Simulation summary

crystal; symmetry; system; theory; remark; result
TaW5Mo; Fmm2; -3% biaxial strain in the (001) plane; DFT (PBEsol); -; "density of states within about 0.2 eV of the Fermi level 0.440 states/eV per atom; energy relative to the unstrained cell 50.39 meV/atom; mean in-plane stress, positive in tension -17.70 GPa"
UNi₂Ge₂; #139; -; PBEsol+SOC; not the ground state; "density of states within about 0.2 eV of the Fermi level 1.558 states/eV per atom; largest spin moment on one atom 1.304 μB; largest orbital moment on one atom, in size 2.207 μB"
Hf₂CoCu₃Al₂; #156; -; DFT (PBEsol); -; "density of states within about 0.2 eV of the Fermi level 0.530 states/eV per atom; shear modulus (Hill average) 75.60 GPa; Young's modulus (Hill average) 194.6 GPa; elastic constant C11 262.2 GPa; elastic constant C12 105.4 GPa; elastic constant C13 93.36 GPa"
Ta₂TiVC₃; #8; -; DFT-LDA; -; density of states within about 0.2 eV of the Fermi level 0.461 states/eV per atom
CaLa2Zn6; P6/mmm; -0.75% uniaxial strain along [0001]; mBEEF; -; density of states within about 0.2 eV of the Fermi level 0.711 states/eV per atom
TiZr₂Cu; #99; at the lattice parameters of TiMo₂Cu; vdW-DF3-opt2; -; "density of states within about 0.2 eV of the Fermi level 1.060 states/eV per atom; mean Fermi velocity 3.138 10⁵ m/s"
Ce₄CuIn₃; #123; -; optPBE-vdW; -; density of states within about 0.2 eV of the Fermi level 2.985 states/eV per atom
Y2Co5P2; P4/mmm; +1.5% biaxial strain in the (001) plane; hybrid DFT (HSE06); -; "density of states within about 0.2 eV of the Fermi level 0.237 states/eV per atom; spin polarisation near the Fermi level 11.00 %; largest spin moment on one atom 1.873 μB"